First-principles data

1. film of Mo(110) on BaWO4(001) (scheelite type): r²SCAN+rVV10 with HSE06 band edges electron barrier 1.70 eV
2. NbPd3(001)/CaZnF4(001) stack: r²SCAN+rVV10 with HSE06 band edges (remark: this method failed a lab check: a barrier's change between two metals on one substrate) electron barrier 2.57 eV, hole barrier 5.25 eV
3. hexagonal NbN(10-10)/CaS(100) stack: r²SCAN+rVV10 with HSE06 band edges (remark: this method failed a lab check: a barrier's change between two metals on one substrate) electron barrier 3.01 eV, hole barrier 0.39 eV
4. LaSn3 on CdSe(0001): r²SCAN with HSE06 band edges (remark: this method failed its lab check) electron barrier 0.04 eV, hole barrier 1.38 eV